Relaxed structures from a DFT study of Gd on In's site in In3AlAs4 (P-43m)

They can include metastable forms and reference structures, such as a clean host or a free molecule. Learned potentials proposed many of the starting structures, and made any amorphous part.

A periodic cell (Al6As24GdIn17), relaxed in r2SCAN+rVV10:
48
Lattice="-5.9727 -5.9727 5.9727 -5.9727 5.9727 5.9727 -5.9727 0 -11.9455" pbc="T T T"
As -7.448 1.32 -7.317
In -8.948 -3.006 -5.988
In -8.971 2.966 -5.956
Al -5.989 -0.055 -5.917
As -10.48 -4.639 -4.619
As -7.419 -1.471 -4.497
As -10.525 1.426 -4.532
As -4.543 1.414 -4.535
Gd -11.951 -2.959 -2.973
In -8.935 0.029 -2.972
In -2.985 -0.011 -2.988
In -11.943 2.994 -2.985
In -5.977 -2.98 -2.929
As -4.536 -1.42 -1.41
As -13.362 1.428 -1.437
As -7.376 1.449 -1.423
As -10.519 4.536 -1.414
As -10.449 -1.322 -1.315
In -8.944 -2.984 0.039
Al -5.961 0.007 0.007
In -8.96 2.978 0
Al -11.931 0.056 0.057
As -13.363 -1.44 1.421
As -7.386 -1.418 1.446
As -4.514 1.425 1.422
As -7.405 4.551 1.41
As -10.514 1.475 1.48
In -5.96 2.996 2.929
In -11.933 -2.982 2.977
In -5.976 -2.988 2.993
In -14.925 -0.037 2.982
In -8.954 0.006 2.985
In -2.994 -0.042 2.988
As -7.397 -4.56 4.531
As -10.525 -1.414 4.527
As -13.399 1.424 4.55
As -7.396 1.476 4.491
As -4.521 4.508 4.499
As -4.555 -1.442 4.553
In -8.968 -2.985 5.93
Al -5.982 0.056 5.917
Al -5.955 5.922 5.921
Al -11.955 0.007 5.966
In -8.953 2.978 5.968
As -7.458 -1.329 7.287
As -10.532 1.446 7.393
As -7.395 4.533 7.387
In -8.972 0.027 8.942

A periodic cell (Al6As24GdIn17, charge +2), relaxed in r2SCAN+rVV10 with forces of up to 0.23 eV/Å left:
48
Lattice="-5.9727 -5.9727 5.9727 -5.9727 5.9727 5.9727 -5.9727 0 -11.9455" pbc="T T T"
As -7.369 -1.3 -10.391
In -9.08 -0.091 -8.661
As -7.37 1.395 -7.255
In -8.843 -2.855 -5.966
Al -5.853 0.027 -5.89
In -8.972 2.948 -5.913
As -7.251 -1.401 -4.529
As -10.525 1.423 -4.489
As -10.174 -4.197 -4.142
Gd -12.987 -3.902 -3.903
In -9.069 -0.261 -3.053
In -6.035 2.851 -2.972
In -11.831 3.075 -2.957
In -5.908 -2.949 -2.913
In -2.94 0.028 -2.938
In -14.941 0.064 -2.949
As -10.664 -2.347 -2.364
As -13.347 1.502 -1.459
As -16.419 -1.42 -1.392
As -4.503 -1.358 -1.377
As -7.505 1.296 -1.437
As -10.434 4.593 -1.386
In -9.073 -2.992 -0.261
In -8.879 3.018 -0.018
Al -5.946 0.046 0.051
Al -12.219 0.344 0.332
As -7.492 -1.429 1.322
As -13.357 -1.469 1.439
As -10.413 -4.477 1.454
As -10.437 1.498 1.461
As -4.405 1.478 1.496
As -7.353 4.583 1.464
In -6.066 -2.98 2.907
In -8.946 -0.022 2.984
In -5.943 3.014 2.985
In -14.737 -0.018 3.136
As -10.669 -1.367 4.446
As -7.419 1.496 4.514
As -4.711 -1.514 4.644
As -13.231 1.451 4.633
As -7.398 -4.448 4.662
In -9.093 -2.728 5.887
Al -5.992 5.89 5.884
Al -6.03 0.114 5.976
In -8.902 3.082 5.996
Al -11.873 0.045 6.064
As -7.44 -1.279 7.39
As -10.453 1.512 7.442

A periodic cell (Al6As24GdIn17, charge +4, atomic moments summing to 1.1 μB), relaxed in r2SCAN+rVV10 with forces of up to 0.20 eV/Å left:
48
Lattice="-5.9727 -5.9727 5.9727 -5.9727 5.9727 5.9727 -5.9727 0 -11.9455" pbc="T T T"
As -7.359 -1.308 -10.409
In -9.104 -0.143 -8.671
As -7.288 1.484 -7.302
In -8.859 -2.902 -5.975
Al -5.868 0.046 -5.887
Al -11.973 0.114 -5.937
In -8.931 2.965 -5.891
As -7.294 -1.417 -4.533
As -13.294 -1.34 -4.462
As -10.523 1.441 -4.463
As -10.298 -4.329 -4.28
Gd -13.196 -4.102 -4.09
In -8.991 -0.154 -3.041
In -2.926 0.051 -2.955
In -5.865 -2.914 -2.927
In -14.916 0.039 -2.929
In -6.038 2.899 -2.938
In -11.843 3.096 -2.926
As -10.916 -2.55 -2.591
As -13.33 1.489 -1.454
As -16.398 -1.454 -1.393
As -4.487 -1.329 -1.384
As -7.483 1.333 -1.387
As -10.451 4.597 -1.348
In -8.999 -2.997 -0.161
In -8.878 3.047 0.013
Al -5.915 0.053 0.057
Al -12.218 0.37 0.372
As -7.45 -1.403 1.36
As -10.46 -4.449 1.465
As -13.368 -1.437 1.477
As -10.415 1.507 1.474
As -4.4 1.493 1.502
As -7.339 4.596 1.474
In -6.024 -2.996 2.915
In -8.915 0.01 2.999
In -5.95 3.011 3.006
In -14.802 -0.015 3.142
As -10.668 -1.3 4.449
As -13.251 1.486 4.565
As -7.404 1.488 4.558
As -7.384 -4.45 4.656
As -4.708 -1.519 4.681
In -9.109 -2.711 5.842
Al -5.921 5.892 5.882
In -8.906 3.094 5.991
Al -11.907 0.094 6.072
As -10.417 1.494 7.444

A periodic cell (Al6As24GdIn17, charge -2), relaxed in r2SCAN+rVV10:
48
Lattice="-5.9727 -5.9727 5.9727 -5.9727 5.9727 5.9727 -5.9727 0 -11.9455" pbc="T T T"
As -7.322 1.341 -7.128
In -9.02 -2.903 -6.094
In -8.884 2.994 -5.908
Al -6.003 -0.124 -5.779
As -10.397 -4.703 -4.733
As -10.547 1.503 -4.586
As -7.502 -1.522 -4.446
As -4.604 1.376 -4.412
Gd -12.212 -3.191 -3.266
In -9.14 -0.043 -2.997
In -11.985 3.022 -2.999
In -2.99 0.025 -2.883
In -5.93 2.994 -2.819
As -7.547 1.387 -1.482
As -10.687 -1.499 -1.441
As -4.608 -1.453 -1.401
As -13.375 1.458 -1.423
As -10.557 4.532 -1.376
Al -6.234 -0.122 -0.053
In -9.125 -3.045 0.018
Al -11.958 0.004 0.031
In -8.994 2.953 0.037
As -4.824 1.296 1.267
As -7.474 4.594 1.42
As -7.572 -1.521 1.459
As -13.314 -1.439 1.533
As -10.545 1.404 1.492
In -2.68 0.504 2.643
In -5.992 2.981 2.826
In -5.933 -2.86 3.019
In -14.94 -0.028 3.018
In -11.994 2.931 3.042
In -9.046 -0.069 3.089
As -4.343 -1.199 4.31
As -7.437 1.526 4.423
As -7.281 -4.556 4.523
As -13.432 1.411 4.605
As -10.394 -1.562 4.784
Al -5.866 0.165 5.731
Al -11.943 -0.028 5.975
In -8.978 2.968 5.984
In -8.677 -3.272 6.402
As -7.278 -1.095 7.215
As -7.354 4.56 7.301
As -10.58 1.471 7.412
In -8.907 0.074 8.867
As -10.366 -1.561 10.336
Al -11.808 -0.147 11.762

A periodic cell (Al6As24GdIn17, charge +1, atomic moments summing to 0.6 μB), relaxed in r2SCAN+rVV10:
48
Lattice="-5.9727 -5.9727 5.9727 -5.9727 5.9727 5.9727 -5.9727 0 -11.9455" pbc="T T T"
As -7.415 1.363 -7.375
In -8.959 -2.999 -6.025
In -8.967 2.963 -5.985
Al -6.002 -0.04 -5.946
As -10.479 -4.663 -4.672
As -10.535 1.423 -4.559
As -7.425 -1.477 -4.53
As -4.562 1.403 -4.536
In -2.988 -0.024 -2.999
In -8.914 0.059 -3.021
In -11.942 3.001 -3.003
In -5.98 -2.97 -2.937
Gd -11.754 -2.936 -2.908
As -13.367 1.42 -1.465
As -4.535 -1.427 -1.421
As -7.374 1.462 -1.423
As -10.528 4.539 -1.425
As -10.344 -1.21 -1.207
Al -5.958 0 -0.016
In -8.969 2.985 -0.012
In -8.928 -3.035 0.059
Al -11.972 0.094 0.085
As -13.368 -1.452 1.415
As -7.375 -1.414 1.444
As -4.517 1.414 1.401
As -7.401 4.542 1.41
As -10.506 1.486 1.483
In -5.964 2.962 2.922
In -11.919 -2.974 2.983
In -5.962 -3.019 2.97
In -14.938 -0.038 2.971
In -8.961 -0.002 2.983
In -2.979 -0.025 2.965
As -7.4 -4.564 4.511
As -10.505 -1.428 4.54
As -4.553 -1.43 4.518
As -13.39 1.412 4.533
As -7.401 1.453 4.5
As -4.525 4.488 4.476
In -8.94 -2.998 5.946
Al -5.997 0.018 5.923
Al -5.976 5.898 5.882
Al -11.95 -0.01 5.958
In -8.957 2.969 5.961
As -7.387 -1.415 7.344
As -10.512 1.416 7.381
As -7.399 4.526 7.37
In -8.951 -0.019 8.922

A periodic cell (Al6As24GdIn17, charge +3, atomic moments summing to 0.6 μB), relaxed in r2SCAN+rVV10 with forces of up to 0.17 eV/Å left:
48
Lattice="-5.9727 -5.9727 5.9727 -5.9727 5.9727 5.9727 -5.9727 0 -11.9455" pbc="T T T"
As -7.374 -1.308 -10.4
In -9.084 -0.098 -8.667
As -7.302 1.473 -7.272
In -8.87 -2.885 -5.963
Al -5.857 0.039 -5.874
In -8.949 2.972 -5.9
As -7.282 -1.41 -4.534
As -13.338 -1.312 -4.5
As -10.535 1.454 -4.496
As -10.235 -4.237 -4.167
Gd -13.089 -4.007 -4.006
In -9.075 -0.205 -3.081
In -5.894 -2.929 -2.914
In -2.923 0.023 -2.939
In -14.923 0.051 -2.947
In -6.037 2.87 -2.943
In -11.837 3.094 -2.939
As -10.626 -2.41 -2.41
As -13.347 1.503 -1.458
As -16.406 -1.441 -1.407
As -4.497 -1.345 -1.376
As -7.52 1.303 -1.432
As -10.442 4.602 -1.362
In -9.078 -3.032 -0.214
Al -5.953 0.044 0.041
In -8.883 3.027 -0.008
Al -12.223 0.362 0.347
As -7.492 -1.432 1.322
As -10.431 -4.482 1.491
As -13.358 -1.447 1.462
As -10.434 1.505 1.468
As -4.4 1.477 1.484
As -7.342 4.578 1.467
In -6.044 -2.972 2.904
In -8.934 -0.013 2.978
In -5.941 2.997 2.984
In -14.758 -0.011 3.148
As -10.661 -1.34 4.448
As -7.422 1.492 4.523
As -13.231 1.466 4.616
As -7.385 -4.442 4.656
As -4.707 -1.501 4.66
In -9.09 -2.714 5.873
Al -5.993 5.854 5.85
Al -6.027 0.126 5.984
In -8.915 3.076 5.992
Al -11.884 0.058 6.069
As -10.44 1.499 7.446

A periodic cell (Al12As48GdIn35), relaxed in r2SCAN+rVV10:
96
Lattice="5.9727 11.9455 5.9727 5.9727 5.9727 -11.9455 -5.9727 11.9455 -5.9727" pbc="T T T"
In 0 14.932 -14.933
As 1.423 16.491 -13.369
As 4.532 19.348 -13.376
Al 0.002 11.942 -11.945
In -2.984 14.924 -11.94
In 2.986 14.934 -11.949
Al -0.015 17.873 -11.901
Al 5.963 17.918 -11.946
In 2.999 20.911 -11.92
As 4.498 10.596 -10.599
As 1.423 13.383 -10.524
As -1.431 16.454 -10.481
As 4.541 16.489 -10.516
As 1.424 19.34 -10.514
As 7.393 19.343 -10.518
As 4.555 22.469 -10.503
In 0.005 8.957 -8.959
Gd 5.979 8.951 -8.955
In 2.977 11.968 -8.964
In 5.971 14.931 -8.959
In 2.986 17.919 -8.955
In 5.971 20.899 -8.957
In 2.985 23.896 -8.953
In 0.011 14.917 -8.945
As 1.44 10.512 -7.403
As -1.412 13.356 -7.411
As 4.548 13.375 -7.393
As 1.431 16.486 -7.398
As 7.401 16.488 -7.401
As 4.547 19.342 -7.396
As 1.428 22.461 -7.4
As 7.392 22.465 -7.413
As 4.549 25.319 -7.398
As 4.49 7.312 -7.312
As 7.451 10.606 -7.314
Al -0.002 5.976 -5.963
Al 0.011 11.94 -5.975
In -2.969 14.922 -6.003
In 2.99 14.934 -5.968
In 8.959 14.932 -5.97
Al -0.006 17.906 -5.978
Al 5.978 17.916 -5.968
In 2.987 20.902 -5.975
In 8.948 20.906 -5.997
In 2.974 8.953 -5.946
Al 5.988 11.988 -5.925
As -1.416 10.508 -4.561
As -4.491 13.283 -4.639
As 10.523 16.49 -4.551
As 1.43 19.329 -4.561
As 1.419 7.398 -4.525
As 4.547 10.524 -4.54
As 1.428 13.375 -4.544
As 7.4 13.412 -4.503
As -1.44 16.487 -4.545
As 4.546 16.494 -4.541
As 7.41 19.346 -4.543
As 4.55 22.458 -4.548
In 2.986 5.968 -2.983
In 0.003 8.974 -2.993
In 5.971 8.957 -2.985
In -2.972 11.919 -2.996
In 2.983 11.946 -2.984
In -0.006 14.93 -2.988
In 5.955 14.947 -2.957
In 2.984 17.919 -2.986
In 8.943 17.89 -2.981
In 0.002 20.889 -3.018
In 2.99 23.889 -2.995
As -1.435 7.431 -1.459
As 1.436 22.426 -1.471
As 1.422 4.546 -1.428
As 4.541 7.4 -1.428
As 1.423 10.523 -1.426
As 4.535 13.37 -1.42
As 1.424 16.488 -1.429
As 7.391 16.484 -1.407
As 4.548 19.343 -1.43
As -1.415 19.362 -1.428
Al -0.015 6.01 -0.04
In 2.98 8.96 -0.004
Al 5.971 11.942 0
In 2.979 14.93 0.004
Al 0 17.918 -0.002
In 2.986 20.899 -0.007
Al 0.016 23.842 -0.048
As 1.422 7.402 1.422
As 4.539 10.516 1.421
As 7.398 13.369 1.428
As 4.542 16.488 1.428
As 1.426 19.348 1.425
In 3 6 2.991
In 2.983 11.944 2.982
In 5.971 14.929 2.986
In 2.985 17.921 2.981
As 4.546 13.364 4.54

A periodic cell (Al6As24GdIn17, charge +1, net moment 1 μB), relaxed in HSE06:
48
Lattice="-5.9727 -5.9727 5.9727 -5.9727 5.9727 5.9727 -5.9727 0 -11.9455" pbc="T T T"
As -7.415 1.363 -7.375
In -8.959 -2.999 -6.025
In -8.967 2.963 -5.985
Al -6.002 -0.04 -5.946
As -10.479 -4.663 -4.672
As -10.535 1.423 -4.559
As -7.425 -1.477 -4.53
As -4.562 1.403 -4.536
In -2.988 -0.024 -2.999
In -8.914 0.059 -3.021
In -11.942 3.001 -3.003
In -5.98 -2.97 -2.937
Gd -11.754 -2.936 -2.908
As -13.367 1.42 -1.465
As -4.535 -1.427 -1.421
As -7.374 1.462 -1.423
As -10.528 4.539 -1.425
As -10.344 -1.21 -1.207
Al -5.958 0 -0.016
In -8.969 2.985 -0.012
In -8.928 -3.035 0.059
Al -11.972 0.094 0.085
As -13.368 -1.452 1.415
As -7.375 -1.414 1.444
As -4.517 1.414 1.401
As -7.401 4.542 1.41
As -10.506 1.486 1.483
In -5.964 2.962 2.922
In -11.919 -2.974 2.983
In -5.962 -3.019 2.97
In -14.938 -0.038 2.971
In -8.961 -0.002 2.983
In -2.979 -0.025 2.965
As -7.4 -4.564 4.511
As -10.505 -1.428 4.54
As -4.553 -1.43 4.518
As -13.39 1.412 4.533
As -7.401 1.453 4.5
As -4.525 4.488 4.476
In -8.94 -2.998 5.946
Al -5.997 0.018 5.923
Al -5.976 5.898 5.882
Al -11.95 -0.01 5.958
In -8.957 2.969 5.961
As -7.387 -1.415 7.344
As -10.512 1.416 7.381
As -7.399 4.526 7.37
In -8.951 -0.019 8.922

A periodic cell (Al6As24GdIn17), relaxed in HSE06:
48
Lattice="-5.9727 -5.9727 5.9727 -5.9727 5.9727 5.9727 -5.9727 0 -11.9455" pbc="T T T"
As -7.448 1.32 -7.317
In -8.948 -3.006 -5.988
In -8.971 2.966 -5.956
Al -5.989 -0.055 -5.917
As -10.48 -4.639 -4.619
As -7.419 -1.471 -4.497
As -10.525 1.426 -4.532
As -4.543 1.414 -4.535
Gd -11.951 -2.959 -2.973
In -8.935 0.029 -2.972
In -2.985 -0.011 -2.988
In -11.943 2.994 -2.985
In -5.977 -2.98 -2.929
As -4.536 -1.42 -1.41
As -13.362 1.428 -1.437
As -7.376 1.449 -1.423
As -10.519 4.536 -1.414
As -10.449 -1.322 -1.315
In -8.944 -2.984 0.039
Al -5.961 0.007 0.007
In -8.96 2.978 0
Al -11.931 0.056 0.057
As -13.363 -1.44 1.421
As -7.386 -1.418 1.446
As -4.514 1.425 1.422
As -7.405 4.551 1.41
As -10.514 1.475 1.48
In -5.96 2.996 2.929
In -11.933 -2.982 2.977
In -5.976 -2.988 2.993
In -14.925 -0.037 2.982
In -8.954 0.006 2.985
In -2.994 -0.042 2.988
As -7.397 -4.56 4.531
As -10.525 -1.414 4.527
As -13.399 1.424 4.55
As -7.396 1.476 4.491
As -4.521 4.508 4.499
As -4.555 -1.442 4.553
In -8.968 -2.985 5.93
Al -5.982 0.056 5.917
Al -5.955 5.922 5.921
Al -11.955 0.007 5.966
In -8.953 2.978 5.968
As -7.458 -1.329 7.287
As -10.532 1.446 7.393
As -7.395 4.533 7.387
In -8.972 0.027 8.942

A periodic cell (Al6As24GdIn17, charge +2), relaxed in HSE06 with forces of up to 0.13 eV/Å left:
48
Lattice="-5.9727 -5.9727 5.9727 -5.9727 5.9727 5.9727 -5.9727 0 -11.9455" pbc="T T T"
As -7.393 -1.322 -10.371
In -9.098 -0.045 -8.724
As -7.437 1.378 -7.234
In -8.838 -2.813 -5.959
Al -5.856 0.046 -5.922
In -9.013 2.94 -5.895
As -7.216 -1.388 -4.536
As -10.545 1.401 -4.465
As -10.075 -4.107 -4.058
Gd -12.818 -3.798 -3.799
In -9.019 -0.241 -3.063
In -2.972 0.024 -2.97
In -6.007 2.887 -2.972
In -5.905 -2.956 -2.918
In -14.956 0.061 -2.948
In -11.85 3.05 -2.94
As -10.559 -2.306 -2.307
As -7.496 1.316 -1.464
As -16.435 -1.442 -1.409
As -4.504 -1.367 -1.383
As -13.387 1.511 -1.447
As -10.439 4.593 -1.405
In -9.004 -3.019 -0.242
Al -5.966 0.042 0.026
In -8.897 3.003 -0.032
Al -12.266 0.354 0.346
As -7.49 -1.432 1.319
As -10.423 -4.46 1.43
As -13.377 -1.482 1.442
As -10.448 1.482 1.452
As -4.448 1.47 1.48
As -7.378 4.57 1.454
In -6.057 -2.955 2.921
In -8.947 -0.026 2.977
In -5.965 3.008 2.972
In -14.724 -0.022 3.144
As -10.617 -1.392 4.465
As -7.428 1.497 4.506
As -7.413 -4.445 4.629
As -4.688 -1.497 4.631
As -13.192 1.42 4.635
Al -6.119 5.799 5.805
In -9.076 -2.797 5.923
Al -6.031 0.106 5.966
In -8.924 3.056 5.997
Al -11.856 0.016 6.07
As -7.473 -1.261 7.365
As -10.472 1.513 7.458

A periodic cell (Al6As24GdIn17, charge +4, net moment 2 μB), relaxed in HSE06:
48
Lattice="-5.9727 -5.9727 5.9727 -5.9727 5.9727 5.9727 -5.9727 0 -11.9455" pbc="T T T"
As -7.371 -1.304 -10.404
In -9.104 -0.125 -8.689
As -7.311 1.47 -7.294
In -8.878 -2.896 -5.981
Al -5.889 0.031 -5.896
In -8.94 2.978 -5.911
As -7.292 -1.446 -4.53
As -13.305 -1.335 -4.483
As -10.547 1.455 -4.478
As -4.517 1.497 -4.487
As -10.284 -4.351 -4.303
Gd -13.156 -4.071 -4.061
In -8.924 -0.055 -3.112
In -5.866 -2.911 -2.904
In -14.915 0.041 -2.949
In -2.931 0.035 -2.939
In -6.028 2.936 -2.93
In -11.861 3.096 -2.924
As -10.844 -2.596 -2.63
As -13.348 1.499 -1.456
As -16.398 -1.443 -1.411
As -4.483 -1.343 -1.368
As -7.473 1.355 -1.388
As -10.461 4.591 -1.354
In -8.912 -3.087 -0.044
In -8.893 3.046 0.016
Al -5.916 0.052 0.05
Al -12.252 0.398 0.389
As -7.449 -1.391 1.377
As -13.378 -1.439 1.476
As -10.43 1.516 1.482
As -4.396 1.495 1.499
As -7.354 4.589 1.476
In -6.022 -2.982 2.934
In -8.925 0.024 3
In -5.942 3.016 2.997
In -14.82 -0.029 3.139
As -10.641 -1.302 4.459
As -7.404 1.504 4.539
As -13.245 1.454 4.555
As -7.392 -4.446 4.652
As -4.7 -1.508 4.675
In -9.097 -2.728 5.852
Al -5.946 5.879 5.872
Al -6.016 0.113 5.99
In -8.906 3.077 6.001
Al -11.9 0.078 6.08
As -10.433 1.504 7.451

A periodic cell (Al6As24GdIn17, charge -2), relaxed in HSE06:
48
Lattice="-5.9727 -5.9727 5.9727 -5.9727 5.9727 5.9727 -5.9727 0 -11.9455" pbc="T T T"
As -7.338 1.332 -7.135
In -9.022 -2.902 -6.089
In -8.892 2.994 -5.918
Al -5.999 -0.114 -5.786
As -10.403 -4.692 -4.723
As -10.543 1.496 -4.581
As -7.494 -1.521 -4.446
As -4.601 1.389 -4.416
Gd -12.211 -3.182 -3.251
In -9.131 -0.047 -2.994
In -11.98 3.015 -2.997
In -6.021 -3.04 -2.924
In -2.993 0.017 -2.894
In -5.93 3.007 -2.825
As -7.538 1.394 -1.489
As -10.685 -1.496 -1.441
As -4.607 -1.448 -1.4
As -13.381 1.459 -1.424
As -10.553 4.535 -1.382
In -9.12 -3.033 0.017
Al -6.228 -0.111 -0.049
Al -11.952 0.01 0.029
In -8.993 2.957 0.03
As -4.814 1.306 1.273
As -7.467 4.592 1.415
As -7.565 -1.518 1.465
As -13.318 -1.442 1.516
As -10.541 1.414 1.494
In -2.676 0.495 2.635
In -5.993 2.982 2.836
In -5.935 -2.864 3.025
In -14.938 -0.03 3.009
In -9.048 -0.071 3.089
As -4.347 -1.209 4.312
As -7.434 1.515 4.429
As -7.289 -4.564 4.514
As -13.44 1.413 4.604
As -10.388 -1.569 4.78
Al -5.869 0.147 5.745
Al -5.846 5.834 5.806
Al -11.937 -0.029 5.963
In -8.982 2.965 5.978
In -8.664 -3.285 6.4
As -7.297 -1.107 7.219
As -7.359 4.546 7.307
As -10.583 1.472 7.413
In -8.914 0.071 8.87
As -10.379 -1.549 10.343

A periodic cell (Al6As24GdIn17, charge +3, net moment 1 μB), relaxed in HSE06:
48
Lattice="-5.9727 -5.9727 5.9727 -5.9727 5.9727 5.9727 -5.9727 0 -11.9455" pbc="T T T"
As -7.416 -1.331 -10.393
In -9.117 -0.019 -8.676
As -7.34 1.517 -7.35
Al -5.877 0.092 -5.965
In -8.854 -2.805 -5.912
In -9.008 2.937 -5.923
As -7.215 -1.339 -4.553
As -13.333 -1.398 -4.47
As -10.567 1.422 -4.5
Gd -12.885 -4.103 -4.086
As -10.095 -3.925 -3.891
In -8.939 -0.053 -3.091
In -5.91 -2.945 -2.95
In -14.912 0.021 -2.96
In -3 0.026 -2.976
In -6.033 2.945 -2.965
In -11.87 3.051 -2.946
As -10.265 -2.2 -2.198
As -4.515 -1.381 -1.396
As -7.473 1.381 -1.42
As -13.416 1.521 -1.43
As -10.474 4.606 -1.409
In -8.905 -3.043 -0.041
Al -5.957 0.027 0.011
In -8.931 3.04 -0.018
Al -12.269 0.347 0.337
As -7.431 -1.4 1.403
As -4.452 1.428 1.444
As -10.452 1.472 1.443
As -10.471 -4.456 1.458
As -13.442 -1.437 1.454
As -7.389 4.57 1.466
In -5.998 -2.981 2.939
In -5.982 2.934 2.924
In -8.947 0.004 3.003
In -14.777 0.031 3.171
As -10.618 -1.363 4.472
As -7.427 1.48 4.544
As -4.484 4.458 4.479
As -7.416 -4.455 4.63
As -13.186 1.441 4.638
As -4.681 -1.497 4.662
Al -6.329 5.521 5.535
In -9.106 -2.763 5.946
Al -6.062 0.057 6
In -8.964 3.03 5.995
Al -11.874 0.014 6.079
As -10.456 1.462 7.465

A periodic cell (Al6As24GdIn17, charge +1, net moment 1 μB), relaxed in DD-RSH-CAM:
48
Lattice="-5.9727 -5.9727 5.9727 -5.9727 5.9727 5.9727 -5.9727 0 -11.9455" pbc="T T T"
As -7.415 1.363 -7.375
In -8.959 -2.999 -6.025
In -8.967 2.963 -5.985
Al -6.002 -0.04 -5.946
As -10.479 -4.663 -4.672
As -10.535 1.423 -4.559
As -7.425 -1.477 -4.53
As -4.562 1.403 -4.536
In -2.988 -0.024 -2.999
In -8.914 0.059 -3.021
In -11.942 3.001 -3.003
In -5.98 -2.97 -2.937
Gd -11.754 -2.936 -2.908
As -13.367 1.42 -1.465
As -4.535 -1.427 -1.421
As -7.374 1.462 -1.423
As -10.528 4.539 -1.425
As -10.344 -1.21 -1.207
Al -5.958 0 -0.016
In -8.969 2.985 -0.012
In -8.928 -3.035 0.059
Al -11.972 0.094 0.085
As -13.368 -1.452 1.415
As -7.375 -1.414 1.444
As -4.517 1.414 1.401
As -7.401 4.542 1.41
As -10.506 1.486 1.483
In -5.964 2.962 2.922
In -11.919 -2.974 2.983
In -5.962 -3.019 2.97
In -14.938 -0.038 2.971
In -8.961 -0.002 2.983
In -2.979 -0.025 2.965
As -7.4 -4.564 4.511
As -10.505 -1.428 4.54
As -4.553 -1.43 4.518
As -13.39 1.412 4.533
As -7.401 1.453 4.5
As -4.525 4.488 4.476
In -8.94 -2.998 5.946
Al -5.997 0.018 5.923
Al -5.976 5.898 5.882
Al -11.95 -0.01 5.958
In -8.957 2.969 5.961
As -7.387 -1.415 7.344
As -10.512 1.416 7.381
As -7.399 4.526 7.37
In -8.951 -0.019 8.922

A periodic cell (Al6As24GdIn17), relaxed in DD-RSH-CAM:
48
Lattice="-5.9727 -5.9727 5.9727 -5.9727 5.9727 5.9727 -5.9727 0 -11.9455" pbc="T T T"
As -7.448 1.32 -7.317
In -8.948 -3.006 -5.988
In -8.971 2.966 -5.956
Al -5.989 -0.055 -5.917
As -10.48 -4.639 -4.619
As -7.419 -1.471 -4.497
As -10.525 1.426 -4.532
As -4.543 1.414 -4.535
Gd -11.951 -2.959 -2.973
In -8.935 0.029 -2.972
In -2.985 -0.011 -2.988
In -11.943 2.994 -2.985
In -5.977 -2.98 -2.929
As -4.536 -1.42 -1.41
As -13.362 1.428 -1.437
As -7.376 1.449 -1.423
As -10.519 4.536 -1.414
As -10.449 -1.322 -1.315
In -8.944 -2.984 0.039
Al -5.961 0.007 0.007
In -8.96 2.978 0
Al -11.931 0.056 0.057
As -13.363 -1.44 1.421
As -7.386 -1.418 1.446
As -4.514 1.425 1.422
As -7.405 4.551 1.41
As -10.514 1.475 1.48
In -5.96 2.996 2.929
In -11.933 -2.982 2.977
In -5.976 -2.988 2.993
In -14.925 -0.037 2.982
In -8.954 0.006 2.985
In -2.994 -0.042 2.988
As -7.397 -4.56 4.531
As -10.525 -1.414 4.527
As -13.399 1.424 4.55
As -7.396 1.476 4.491
As -4.521 4.508 4.499
As -4.555 -1.442 4.553
In -8.968 -2.985 5.93
Al -5.982 0.056 5.917
Al -5.955 5.922 5.921
Al -11.955 0.007 5.966
In -8.953 2.978 5.968
As -7.458 -1.329 7.287
As -10.532 1.446 7.393
As -7.395 4.533 7.387
In -8.972 0.027 8.942

A periodic cell (Al6As24GdIn17, charge +2), relaxed in DD-RSH-CAM with forces of up to 0.11 eV/Å left:
48
Lattice="-5.9727 -5.9727 5.9727 -5.9727 5.9727 5.9727 -5.9727 0 -11.9455" pbc="T T T"
As -7.375 -1.288 -10.383
In -9.092 -0.088 -8.661
As -7.378 1.386 -7.249
In -8.84 -2.852 -5.959
Al -5.847 0.032 -5.897
In -8.979 2.943 -5.914
As -7.237 -1.394 -4.533
As -10.527 1.413 -4.479
As -10.163 -4.181 -4.123
Gd -12.966 -3.884 -3.886
In -9.063 -0.272 -3.053
In -14.941 0.059 -2.956
In -6.032 2.852 -2.969
In -11.836 3.073 -2.957
In -5.912 -2.951 -2.912
In -2.946 0.034 -2.937
As -10.667 -2.338 -2.353
As -13.352 1.502 -1.462
As -16.422 -1.419 -1.392
As -4.507 -1.357 -1.373
As -7.509 1.284 -1.444
As -10.431 4.595 -1.391
In -9.065 -2.995 -0.273
Al -5.949 0.049 0.05
In -8.878 3.012 -0.022
Al -12.233 0.347 0.335
As -7.499 -1.434 1.304
As -10.412 -4.468 1.444
As -13.357 -1.476 1.437
As -10.441 1.493 1.457
As -4.397 1.471 1.486
As -7.36 4.581 1.467
In -6.076 -2.973 2.909
In -8.94 -0.023 2.979
In -5.935 3.01 2.979
In -14.731 -0.018 3.135
As -10.668 -1.362 4.44
As -7.418 1.5 4.512
As -13.218 1.438 4.641
As -7.398 -4.445 4.67
As -4.714 -1.527 4.653
In -9.093 -2.729 5.887
Al -5.999 5.886 5.884
Al -6.023 0.118 5.97
In -8.902 3.083 6.001
Al -11.868 0.037 6.072
As -7.436 -1.273 7.374
As -10.459 1.517 7.447
